Simulation summary

r2SCAN predicts that NiRhPdGa (F-43m) has a Re(ε) at 633 nm of 3.2 and a dielectric loss factor ε″ at 633 nm wavelength of 26.